PET-OMat-S (machine-learned potential) gives rhombohedral IrPtNi2Al4 [#166] a lowest optical phonon at the zone centre (negative if imaginary) of 57.95 cm⁻¹.